Simulation summary

crystal	case	method	length of the new Zr-O bond in the product [Å]
hydroxylated m-ZrO<sub>2</sub> ((-111)) with surface densities of 2.3 terminal OH, 2.3 bridging OH and 2.3 H<sub>2</sub>O per nm²	reaction O-H* + ZrCp(NMe2)3 → O-Zr(C5H5)(NMe2)2* + HNMe2 (first ligand exchange), lateral cell area of 1.33 nm²	r²SCAN+rVV10	2.30